## Sn6Ge3PbSi2 in C2, (100) surface, 19.9 Å film
PET-OMAD-S (machine-learned potential) results
surface formation energy: 0.81 J/m2

## GeSiO4 in P-421m, (100) surface, 8.5 Å film
SevenNet-0+D3(BJ) (machine-learned potential) results
surface formation energy: 1.31 J/m2

## zinc blende GaSb(110) surface in F-43m, 13.0 Å film
PBE results
remark: doubtful: it includes the strain energy of another functional's geometry
surface formation energy: 0.47 J/m2

## NiPt(100) surface in C2/m, 4.4 Å film
PBE results
surface formation energy: 1.66 J/m2

## Cd2ZnSeTe2(010) surface in Imm2, 4.3 Å film
PBE results
remark: doubtful: it includes the strain energy of another functional's geometry
surface formation energy: 0.24 J/m2

## ZrTiSi2(100) surface in Pmn2_1, 5.6 Å film
PBE results
remark: doubtful: it includes the strain energy of another functional's geometry
surface formation energy: 1.89 J/m2

## ZrTiGe2(010) surface in Amm2, 7.7 Å film
PBEsol results
remark: doubtful: it includes the strain energy of another functional's geometry
surface formation energy: 1.75 J/m2

## NaAgO(110) surface in F-43m, 7.9 Å film
RPBE results
surface formation energy: 0.24 J/m2

## Mg3ZnO4 in P4/mmm, (110) surface, 10.7 Å film
PBE+D3(BJ) results
remark: doubtful: it includes the strain energy of another functional's geometry
surface formation energy: 1.41 J/m2

## Ag2Ni3Sn2(010) surface in Cm, 4.0 Å film
LDA results
remark: doubtful: it includes the strain energy of another functional's geometry
surface formation energy: 1.32 J/m2

## Pd2Zn(010) surface in Pnma, 6.3 Å film
revPBE results
remark: doubtful: it includes the strain energy of another functional's geometry
surface formation energy: 1.16 J/m2

## WP2(010) surface in Cmc2_1, 16.7 Å film
PET-OMAD-S (machine-learned potential) results
surface formation energy: 1.45 J/m2

## RhCuF8(100) surface in Imm2, 9.3 Å film
SevenNet-l3i5 (machine-learned potential) results
surface formation energy: 0.51 J/m2

## BaPd2SbBi(010) surface in Pmm2, 17.1 Å film
PBE results
surface formation energy: 0.56 J/m2

## HfCoNiSi2(100) surface in I-4m2, 5.5 Å film
PBE results
remark: doubtful: it includes the strain energy of another functional's geometry
surface formation energy: 2.49 J/m2

## VSb2(101) surface in I4/mcm, 10.5 Å film
PBEsol results
surface formation energy: 0.88 J/m2

## PdAu in P-6m2, (11-20) surface, 5.6 Å film
PBE results
remark: doubtful: it includes the strain energy of another functional's geometry
surface formation energy: 1.25 J/m2

## orthorhombic InS(010) surface, 16.0 Å film
r2SCAN results
surface formation energy: 0.97 J/m2

## Mg4PdZn(100) surface in C2/m, 5.0 Å film
PET-OMat-S (machine-learned potential) results
surface formation energy: 0.64 J/m2

## PbSnSSe in R3m, (11-20) surface, 6.3 Å film
rev-vdW-DF2 results
remark: doubtful: it includes the strain energy of another functional's geometry
surface formation energy: 0.57 J/m2

## ZrO2 in P42/nmc, (100) surface, 10.8 Å film
LAK results
remark: doubtful: it includes the strain energy of another functional's geometry
surface formation energy: 1.29 J/m2
expt.: ZrO2 (tetragonal, P42/nmc): mean surface energy = 0.9 J/m² (powder, nanostructure, surface enthalpy, nanocrystalline, area from XRD crystallite size, oxide melt solution calorimetry)

## PbCdSSe(11-20) surface in R3m, 6.1 Å film
MACE-MPA-0+D3(BJ) (machine-learned potential) results
surface formation energy: 0.55 J/m2

## Co3B(010) surface in Pnma, 9.8 Å film
SevenNet-l3i5 (machine-learned potential) results
surface formation energy: 2.88 J/m2

## Si3C2Ge in C2, (100) surface, 14.9 Å film
PBE results
remark: doubtful: it includes the strain energy of another functional's geometry
surface formation energy: 1.23 J/m2

## Au5Ag(110) surface in C2/m, 8.2 Å film
r2SCAN results
remark: doubtful: it includes the strain energy of another functional's geometry
surface formation energy: 1.12 J/m2

## BiSb(11-20) surface in R3m, 11.1 Å film
PBEsol+D3 results
remark: doubtful: it includes the strain energy of another functional's geometry
surface formation energy: 0.68 J/m2

## BaPtSi3(100) surface in I4mm, 8.8 Å film
PET-OMAD-S (machine-learned potential) results
surface formation energy: 0.89 J/m2

## Sb4Se3Te3(010) surface in C2/m, 4.1 Å film
PBEsol results
surface formation energy: 0.23 J/m2

## IrCuAl2(110) surface in P4/mmm, 12.6 Å film
PBEsol results
surface formation energy: 1.61 J/m2

## LiAlS2 in P3m1, (11-20) surface, 5.6 Å film
PBE results
remark: doubtful: it includes the strain energy of another functional's geometry
surface formation energy: 0.33 J/m2

## Ti4C3N(11-20) surface in R-3m, 6.0 Å film
PBEsol results
surface formation energy: 3.71 J/m2

## Os2P2NCl(010) surface in Pc, 11.2 Å film
RPBE results
remark: doubtful: it includes the strain energy of another functional's geometry
surface formation energy: -0.08 J/m2